First-principles data

AlN, Si atom occupying a N lattice site (Si_N), total magnetic moment 1 μB for q = 0 and 0 μB for q = -1
functional: DD-r²SCAN
transition level ε(0/-) measured from the VBM: 3.48 eV
transition level ε(0/-) measured down from the CBM: 3.17 eV

α-cristobalite SiO₂(101) slab terminated with OCH₃ at 4.9 groups/nm², reaction aniline → NHPh* + H* (by N-H scission, opening one of the surface's Si-O bonds), in-plane cell area 1.63 nm²
functional: HSE06-D3(BJ)//r²SCAN+rVV10
remark: not checked against measurements
E(adsorbed products) − E(separated reactants): 0.85 eV

COOH on the Co/Si-terminated (110) surface of CoSi₂
functional: rev-vdW-DF2
shortest interfacial O–Si bond, adsorbate O to surface Si: 1.80 Å
shortest interfacial C–Co bond, adsorbate C to surface Co: 1.86 Å
shortest interfacial C–Si bond, adsorbate C to surface Si: 2.37 Å
d_max(O-C) within the adsorbate: 1.33 Å
intramolecular O–H bond length of the adsorbed species: 0.98 Å

Al at the (112̄1)[11̄00] symmetric tilt grain boundary of hcp Ru, substitutional at a Ru site 3.2 Å from the GB plane, one solute per 0.84 nm²
functional: r2SCAN
remark: this method missed its lab check
impurity segregation energy with respect to the substitutional position in bulk Ru (negative = attractive): -0.11 eV

HfO₂ (polar orthorhombic, No. 29) doped with Al and Nb on 12.5% and 12.5% of the cation sites respectively, stress-free, one Hf₂₄Al₄Nb₄O₆₄ SQS, homogeneous ferroelectric reversal along the tetragonal-mediated path
functional: HSE06 on r²SCAN+rVV10 geometries
remark: the tetragonal structure is distorted
calculated bandgap (at the transition state): 4.7 eV

BeO (wurtzite), Zn content 16.7% of cation sites, fully relaxed, single Be₄₀Zn₈O₄₈ SQS
functional: LDA
remark: not checked against measurements
thickness-extensional coupling factor squared, k_t²: 1.2 %

the reaction MoH2(Cp)* → MoH(Cp)* + H* on Si-terminated hexagonal MoSi2(10-11)
functional: rev-vdW-DF2
remark: this method puts whole depositions too far uphill
ΔrE for separately adsorbed species: -0.19 eV

GaInO₄Zn [No. 10], Al–vacancy defect pair (Al_Ga–V_O), ordered-cation cell, O site, neighbours 2 Ga + 2 Zn, d_avg = 1.99 Å, M = 1 μB (q = +1), M = 0 μB (q = 0), metastable at q = +1
functional: r2SCAN
remark: one charge is never the lowest (negative U); the pair isn't bound at some charges; this method missed its lab check
transition level ε(+/0) measured from the VBM: 1.21 eV
transition level ε(+/0) measured down from the CBM: 0.58 eV

CH₃CH₂CH₃* dissociation to CH₃CH₂CH₂* + H* on the CoAl(110) surface exposing both Al and Co
functional: RPBE//rev-vdW-DF2
remark: the reactant is unbound in this method, so this means little
transition-state energy relative to the adsorbed reactant: 0.87 eV

gas-phase dissociative ionization e⁻ + c-C5F10 → C5F9⁺ (SMILES F[C]1C(F)(F)C(F)(F)C(F)(F)C1(F)F) + F + 2 e⁻, parent molecule: decafluorocyclopentane
functional: r²SCAN-D4//ωB97X-D3(BJ)
0 K thermochemical limit for the reaction: 14.70 eV

amorphous indium gallium zinc oxide with an atomic ratio of In:Ga:Zn = 1:3:2, metal with a share of the trapped electrons at an O vacancy (charge 0)
functional: LAK ΔSCF on r²SCAN geometries
remark: not checked against measurements; a learned potential made the glass
Ga 2p XPS binding-energy shift from the element's average in the defect-free film (mean over 23 Ga-occupied sites): -0.37 eV
Ga 2p binding energy minus its mean value in the defect-free film (minimum over 23 Ga sites): -0.82 eV
Ga 2p core-level shift (CLS) from the mean Ga 2p BE of the defect-free film, maximum across the 23 sites that are Ga: 0.27 eV
1σ of the Ga 2p CLS (N = 23 sites with Ga as that atom): 0.25 eV
In 3d XPS binding-energy shift from the element's average in the defect-free film (mean over 7 In-occupied sites): -0.27 eV
In 3d binding energy minus its mean value in the defect-free film (minimum over 7 In sites): -0.56 eV

dissociative electron capture by GeH(NH₂)₃ in the gas phase giving GeH(NH₂)₂ + NH₂⁻
functional: CCSD(T)//ωB97X-D3(BJ)
remark: not checked against measurements
0 K thermochemical limit for the reaction: 3.07 eV

CH₂CCH₂ adsorbed on the Al-terminated θ-CuAl₂(001) surface
functional: rev-vdW-DF2
remark: this method missed its lab check
binding energy to the surface (negative if bound): -2.15 eV
formation energy with CH₄(g) and H₂(g) as reference states: 2.56 eV

unpassivated Si(100) reconstructed into asymmetric dimers with p(2×2) periodicity, band of the umbrella of CH3 bonded to C (mixed with the wag of CH2 bonded to C and N; 5 modes per cell) at the reacting site after the step Hf(NEtMe)4 → Hf(NEtMe)3* + NEtMe*, 1.2 nm² per periodic cell
functional: r²SCAN+rVV10
remark: the product may have lower forms
ν̃_harm of the band's lowest-wavenumber component: 1360 cm⁻¹
highest harmonic frequency in the band: 1393 cm⁻¹
harmonic infrared absorption frequency for surface-normal polarisation: 1388 cm⁻¹
ν̃_harm for in-plane polarised light: 1372 cm⁻¹

Ga₉Rh₂ [No. 14], geometry optimized at the r²SCAN level, axis convention b < a < c
functional: HSE06
vF (Fermi-surface average): 6.77 ×10⁵ m/s

gas-phase reaction RuF3 + H2 → RuHF2 + HF
functional: transition-state theory on r²SCAN-D4//PBE0-D3(BJ)
remark: not checked against measurements; oxidative addition wasn't searched
base-10 logarithm of the per-molecule reaction rate in s⁻¹ at 200 °C and p(co-reactant) = 100 Pa: -0.1
base-10 logarithm of the per-molecule reaction rate in s⁻¹ at 300 °C and p(co-reactant) = 100 Pa: 0.6
base-10 logarithm of the per-molecule reaction rate in s⁻¹ at 400 °C and p(co-reactant) = 100 Pa: 1.1

reaction Ir(acac)(CO)2* → Ir(CH3C(O)CC(CH3)O)(CO)2* + H* on Ir(111) precovered with 6.2 CH3 per nm², 1.61 nm² cell, acac: acetylacetonate
functional: optB88-vdW//rev-vdW-DF2
remark: the same calculation in rev-vdW-DF2 missed its lab check on clean surfaces' barriers; the barrier may be too high, as the path starts above the reactants' lowest state
transition-state energy relative to the adsorbed reactant: 2.13 eV
saddle-point energy with respect to the gaseous reactant: 0.44 eV
change in transition-state energy from the clean surface, with both energies relative to the gas: 2.22 eV

SiH₃SiH₂SiH₂(a) → SiH₃SiH₂(a) + SiH₂(a) on the (110) face of CsCl-prototype RuSi terminated by both Ru and Si
functional: harmonic transition-state theory on RPBE//rev-vdW-DF2
remark: an adsorbate has partly split; the barrier may be too low, as DFT didn't follow the whole path
log10 k_fwd (s⁻¹) at 200 °C: 4.2
log10 k_fwd (s⁻¹) at 300 °C: 5.8
log10 k_fwd (s⁻¹) at 400 °C: 6.9

Si(CH₃)(OSiH₃)₃ + H₃PO₄ reaction leading to CH₄ + Si(OSiH₃)₃(OP(O)(OH)₂) in an aqueous medium, 1 M undissociated species in pure water, implicit solvent only
functional: LC-ωPBE-D3(BJ)/SMD//B3LYP-D4
remark: checked against only a few measurements
change in Gibbs energy on reaction at 25 °C: -87.1 kJ/mol

clean InP(001)-2×4 with mixed dimers, reaction PH2C(CH3)3(g) → PHC(CH3)3* + H* (dissociative adsorption; PHC(CH3)3 goes to the In atom and H to the P atom) at the two atoms of one dimer (bare In and bare P), 2.77 nm² cell
functional: ωB97M-V//r²SCAN+rVV10
remark: r2SCAN+rVV10 missed its lab check on barriers
activation barrier from the adsorbed state: 1.43 eV
apparent activation energy (TS relative to the separated reactants): 0.39 eV
reverse activation energy: 1.30 eV

wurtzite ZnO with Mg on 33.3% of the cation sites, (0001) film at 0% biaxial strain, one quasi-random Zn32Mg16O48 cell, single domain
functional: PBEsol
remark: the same calculation in r2SCAN+rVV10 missed its lab check
effective thin-film piezoelectric coefficient d33,f (substrate-clamped, along the surface normal): 7.26 pm/V

t-phase ZrO₂ (space group P42/nmc), coherent with the (011) plane of the polar phase at -2% biaxial strain, in its own most stable orientation
functional: r²SCAN+rVV10
effective coordination number around Zr: 6.8
mean Zr bond length: 2.154 Å
effective coordination number around O: 3.4
mean O bond length: 2.153 Å

unpassivated a-Al₂O₃ slab without adsorbates, reaction SiMe3(NMe2) → SiMe3* + NMe2* (SiMe3(NMe2) = (dimethylamino)trimethylsilane), in-plane cell area 1.11 nm²
functional: r²SCAN+rVV10
remark: this method missed its lab check on barriers; one patch of a glass that a learned potential made
Ea from the adsorbed state: 0.42 eV
apparent barrier (transition state vs. separated reactants): -1.53 eV

4H-CSi, C–vacancy defect pair (C_Si–V_Si), 4H polytype, charge -3, spin 1/2, on the hexagonal site of Si and the quasi-cubic site of Si, about Cs symmetry, nucleus: Si with 4 C at 1.87 to 1.89 Å, 4.64 Å from the atom with the most spin, mean of 2 alike
functional: PBEsol on HSE06 geometries
atomic spin population (Voronoi partitioning): 0.008 electrons